{"compound": "VAl3", "space_group": "I4/mmm", "system": "D022 structure, in tension along [001], other stresses relaxed", "method": "r2SCAN", "remark": "run without spin, though a magnetic state lies lower at the highest stress", "transverse strain along [100] at 15% tensile strain [%]": -1.1}
{"compound": "cubic AlP (aluminium phosphide)", "space_group": "F-43m, No. 216", "system": "stretched along [111], otherwise unconstrained", "method": "r2SCAN", "transverse strain along [1-10] at 1% tensile strain [%]": -0.2, "transverse strain along [1-10] at 2.5% tensile strain [%]": -0.5, "transverse strain along [1-10] at 5% tensile strain [%]": -0.9, "transverse strain along [1-10] at 7.5% tensile strain [%]": -1.3, "transverse strain along [1-10] at 10% tensile strain [%]": -1.5, "transverse strain along [1-10] at 12.5% tensile strain [%]": -1.7}
{"compound": "cubic CdTe (cadmium telluride)", "space_group": "F-43m, No. 216", "system": "stretched along [210], otherwise unconstrained", "method": "r2SCAN", "transverse strain along [001] at 15% tensile strain [%]": -10.3, "transverse strain along [001] at 17.5% tensile strain [%]": -12.9, "transverse strain along [001] at 20% tensile strain [%]": -15.7, "transverse strain along [001] at 22.5% tensile strain [%]": -18.9, "transverse strain along [001] at 25% tensile strain [%]": -22.1, "transverse strain along [001] at 27.5% tensile strain [%]": -25.2}
{"compound": "Mo (molybdenum)", "space_group": "Im-3m, No. 229", "system": "ordered Re-for-Mo substitution (1 per 16 Mo sites), uncharged Mo15Re ordered cell, symmetry Pm-3m, pulled along [100] under uniaxial stress", "method": "r2SCAN", "transverse strain along [010] at 1% tensile strain [%]": -0.3, "transverse strain along [010] at 2.5% tensile strain [%]": -0.6, "transverse strain along [010] at 5% tensile strain [%]": -1.2, "transverse strain along [010] at 7.5% tensile strain [%]": -1.8, "transverse strain along [010] at 10% tensile strain [%]": -2.5, "transverse strain along [010] at 12.5% tensile strain [%]": -3.3}
{"compound": "hexagonal ZnS (zinc sulphide)", "space_group": "P63mc, No. 186", "system": "WZ, [0001] tension, other σij = 0", "method": "r2SCAN", "lateral strain normal to both the tensile axis and [2-1-10] at 1% elongation [%]": -0.2, "lateral strain normal to both the tensile axis and [2-1-10] at 2.5% elongation [%]": -0.6, "lateral strain normal to both the tensile axis and [2-1-10] at 5% elongation [%]": -1.1, "lateral strain normal to both the tensile axis and [2-1-10] at 7.5% elongation [%]": -1.5, "lateral strain normal to both the tensile axis and [2-1-10] at 10% elongation [%]": -1.8, "lateral strain normal to both the tensile axis and [2-1-10] at 12.5% elongation [%]": -1.9}
{"compound": "GaAs (gallium(III) arsenide)", "space_group": "F-43m, No. 216", "system": "ordered N-for-As substitution (1 per 8 As sites), charge-neutral Ga8As7N cell with F-43m symmetry, under [111] uniaxial tensile stress, remaining stresses zero", "method": "r2SCAN", "transverse strain along [1-10] at 1% tensile strain [%]": -0.2, "transverse strain along [1-10] at 2.5% tensile strain [%]": -0.5, "transverse strain along [1-10] at 3.8% tensile strain [%]": -0.6, "transverse strain along [1-10] at 4.4% tensile strain [%]": -0.7, "transverse strain along [1-10] at 5% tensile strain [%]": -0.8, "transverse strain along [1-10] at 6.2% tensile strain [%]": -1.0}
{"compound": "InP (indium(III) phosphide)", "space_group": "F-43m, No. 216", "system": "ordered Al-for-In substitution (1 per 8 In sites), charge-neutral In7AlP8 cell with F-43m symmetry, under [111] uniaxial tensile stress, remaining stresses zero", "method": "r2SCAN", "transverse strain along [1-10] at 1% tensile strain [%]": -0.2, "transverse strain along [1-10] at 2.5% tensile strain [%]": -0.5, "transverse strain along [1-10] at 5% tensile strain [%]": -1.0, "transverse strain along [1-10] at 7.5% tensile strain [%]": -1.4, "transverse strain along [1-10] at 10% tensile strain [%]": -1.7, "transverse strain along [1-10] at 12.5% tensile strain [%]": -1.9}
{"compound": "hexagonal Co (cobalt)", "space_group": "P63/mmc, No. 194", "system": "stretched along [10-10], otherwise unconstrained", "method": "PBEsol", "remark": "past the first instability in PBEsol", "lateral strain normal to both the tensile axis and [-12-10] at 12.5% elongation [%]": -2.8, "lateral strain normal to both the tensile axis and [-12-10] at 15% elongation [%]": -3.6, "lateral strain normal to both the tensile axis and [-12-10] at 17.5% elongation [%]": -4.5, "lateral strain normal to both the tensile axis and [-12-10] at 20% elongation [%]": -5.4, "lateral strain normal to both the tensile axis and [-12-10] at 22.5% elongation [%]": -6.4, "lateral strain normal to both the tensile axis and [-12-10] at 25% elongation [%]": -7.4}
{"compound": "cubic BeSe (beryllium selenide)", "space_group": "F-43m, No. 216", "system": "stretched along [100], otherwise unconstrained", "method": "r2SCAN", "remark": "past the first instability in r2SCAN", "lateral strain normal to both the tensile axis and [010] at 30% elongation [%]": -3.8, "lateral strain normal to both the tensile axis and [010] at 32.5% elongation [%]": -3.8, "lateral strain normal to both the tensile axis and [010] at 35% elongation [%]": -3.8, "lateral strain normal to both the tensile axis and [010] at 37.5% elongation [%]": -3.7, "lateral strain normal to both the tensile axis and [010] at 40% elongation [%]": -3.5, "lateral strain normal to both the tensile axis and [010] at 42.5% elongation [%]": -3.4}
{"compound": "cubic ZrN (zirconium mononitride)", "space_group": "Fm-3m, No. 225", "system": "relaxed [111] tensile loading at a fixed hydrostatic pressure of 8 GPa, with the pressurized crystal as the stress and strain reference", "method": "r2SCAN", "remark": "past the first instability in r2SCAN", "lateral strain normal to both the tensile axis and [1-10] at 37.5% elongation [%]": -5.1, "lateral strain normal to both the tensile axis and [1-10] at 40% elongation [%]": -5.2, "lateral strain normal to both the tensile axis and [1-10] at 42.5% elongation [%]": -5.5, "lateral strain normal to both the tensile axis and [1-10] at 45% elongation [%]": -5.7, "lateral strain normal to both the tensile axis and [1-10] at 47.5% elongation [%]": -6.2}
{"compound": "CdS", "space_group": "F-43m", "system": "in tension along [100], other stresses relaxed", "method": "r2SCAN", "lateral strain normal to both the tensile axis and [010] at 15% elongation [%]": -5.9, "lateral strain normal to both the tensile axis and [010] at 17.5% elongation [%]": -6.7, "lateral strain normal to both the tensile axis and [010] at 20% elongation [%]": -7.4, "lateral strain normal to both the tensile axis and [010] at 22.5% elongation [%]": -8.1}
{"compound": "hexagonal Ti2AlN", "space_group": "P63/mmc, No. 194", "system": "MAX phase, uniaxial tension along [10-10], all other stress components relaxed", "method": "r2SCAN", "lateral strain normal to both the tensile axis and [-12-10] at 30% elongation [%]": -7.3}
{"compound": "BN", "space_group": "P63mc", "system": "wurtzite structure, in tension along [2-1-10], other stresses relaxed", "method": "r2SCAN", "transverse strain along [0001] at 15% tensile strain [%]": -0.7}
{"compound": "cubic Ni (nickel)", "space_group": "Fm-3m, No. 225", "system": "stretched along [211], otherwise unconstrained", "method": "PBEsol", "remark": "past the first instability in PBEsol", "transverse strain along [01-1] at 10% tensile strain [%]": -2.3, "transverse strain along [01-1] at 12.5% tensile strain [%]": -2.7, "transverse strain along [01-1] at 15% tensile strain [%]": -3.0, "transverse strain along [01-1] at 17.5% tensile strain [%]": -3.3, "transverse strain along [01-1] at 20% tensile strain [%]": -3.5, "transverse strain along [01-1] at 22.5% tensile strain [%]": -3.8}
{"compound": "TiN (titanium mononitride)", "space_group": "Fm-3m, No. 225", "system": "ordered Ir-for-Ti substitution (1 per 8 Ti sites), neutral Ti7IrN8 cell of symmetry Fm-3m, in tension along [100], other stresses relaxed", "method": "r2SCAN", "lateral strain normal to both the tensile axis and [010] at 27.5% elongation [%]": -4.2}
{"compound": "cubic AlN (aluminum nitride)", "space_group": "F-43m, No. 216", "system": "stretched along [100], otherwise unconstrained", "method": "r2SCAN", "remark": "past the first instability in r2SCAN", "transverse strain along [010] at 37.5% tensile strain [%]": -4.1, "transverse strain along [010] at 40% tensile strain [%]": -3.9, "transverse strain along [010] at 42.5% tensile strain [%]": -3.8, "transverse strain along [010] at 45% tensile strain [%]": -3.6, "transverse strain along [010] at 47.5% tensile strain [%]": -3.4, "transverse strain along [010] at 50% tensile strain [%]": -3.3}